First-principles data

Compound  Symmetry  Case  Method  Result  experiment
fcc platinum(001) slab  -  11.9 Å film  MS2  work function 5.75 eV  Pt (Fm-3m): work function = 5.64 eV (polycrystal, photoelectric effect)
MgCdTe$_2$(11$\bar{2}$0) slab  R3m  9.3 Å film  LAK  electron affinity 3.42 eV  -